Formula & Functional & Remark & Result \\
\hline
Fm-3m AcH2(110) on Fm-3m LiF(100) & r2SCAN+rVV10 & - & shortest interatomic distance across the interface 2.16 Å; interfacial dipole energy 0.743 eV \\
film of TiO2(100) (P4_2/mnm) on MgSb2O6(100) (P4_2/mnm) & r2SCAN+rVV10 with HSE06 band edges & - & valence-band edge of TiO2 above that of MgSb2O6 0.466 eV; conduction-band edge of TiO2 above that of MgSb2O6 0.569 eV \\
Bi(01-15) (R-3m) with a BaNb4O6(001) (P4/mmm) overlayer, coincidence cell 2 & r2SCAN+rVV10 & - & W_sep 0.593 J m-2; shortest interatomic distance across the interface 2.95 Å; work function of BaNb4O6 minus that of Bi -0.882 eV \\
Fm-3m CaS(100) on Pnnm FeP2(101) & r2SCAN+rVV10 with HSE06 band edges & - & valence-band edge of CaS above that of FeP2 -1.14 eV; conduction-band edge of CaS above that of FeP2 0.641 eV \\
Fm-3m CaF2(111) on P21/m TiS3(001), fit 2 & r2SCAN+rVV10 with HSE06 band edges & - & valence-band edge of CaF2 above that of TiS3 -3.50 eV; conduction-band edge of CaF2 above that of TiS3 4.90 eV \\
Fm-3m Pb(111) on Fm-3m MgO(100) & r2SCAN+rVV10 & - & shortest interatomic distance across the interface 3.12 Å; interfacial dipole energy 0.748 eV \\
Ta(110)–corundum-type Al2O3(0001) interface & r2SCAN+rVV10 with HSE06 band edges & - & Ec − EF at the interface 4.12 eV \\
SrO(100) (Fm-3m) with a Ca(100) (Fm-3m) overlayer, coincidence cell 2 & r2SCAN+rVV10 & this method failed a lab check: work of separation & W_sep 0.478 J m-2 \\